Calculated properties

At the r2SCAN meta-GGA level, NbPtRu2 (space group P4/mmm) shows an E_f of -0.44 eV/atom.
At the r²SCAN+U level, CaF6MoNa (space group P-31c) shows an E_f of -3.30 eV/atom.